Calculated properties

We ran DFT (LDA) on MoS2Se2V (space group No. 156) (+2.4% biaxial strain in the (0001) plane, other dimensions held) and found that its highest spin moment of any atom is 0.815 μB.